formula; symmetry; case; lab value; functional; remark; result
MgZnGe2O6; R3, rhombohedral; -; -; MACE-MPA-0 (machine-learned potential); -; formation enthalpy -1.9 eV/atom
NiFe; Pm-3m, cubic; at the lattice parameters of NiZn; -; DFT (PBEsol); -; "mean nearest-neighbour distance 2.462 angstrom; average nearest-neighbor distance at the 8-coordinate Fe site 2.462 angstrom"
BeCd2Se2Te; P3m1, trigonal; -; -; DFT (PBE); -; formation enthalpy -0.5 eV/atom
TiRh3; Pm-3m, cubic; at the lattice parameters of HfRh3; -; LAK; -; "density of electronic states g(E) within roughly 0.2 eV on either side of the Fermi level 0.935 states/eV per atom; average Fermi velocity 3.958 10⁵ m/s"
Mn3Co3Ga2N2; Pmmm, orthorhombic; -; -; PET-OMat-S (machine-learned potential); without LO-TO splitting; highest-frequency Γ mode without LO–TO splitting 688 cm^-1
rock-salt SrSe; Fm-3m; -; smallest direct gap = 4.47 eV (NaCl structure, 2 K, at X); DFT (PBEsol); -; theoretical E_g^dir 2.621 eV
AlBN2; Pmm2, orthorhombic; -; -; vdW-DF; -; theoretical E_g^dir 2.821 eV
Cr2AlNbTe6; R3; -; -; LAK; doubtful: it includes the strain energy of another functional's geometry; formation enthalpy -0.2 eV/atom